Calculated properties

WC gives CoFe₂Ge in F4̄3m an E_f of -0.19 eV atom⁻¹. PBEsol+SOC gives PdHf in P4/nmm (remark: doubtful: the average over energy may be far from the value at the Fermi level itself, and can even change the other way) a density of states N(E) averaged over approximately E_F ± 0.4 eV of 0.918 states/eV per atom. DFT (r2SCAN) gives AuMgB₄ in P6/mmm (1/1 SL) a calculated density of 7.351 g/cc, an average nearest-neighbor distance of 2.033 Å, a lattice parameter along the a axis of 3.077 Å and an average bond length from Mg to its 12 closest atoms of 2.447 Å. hybrid DFT (HSE06) gives InNaAs in C2/m an E_f of -0.44 eV atom⁻¹.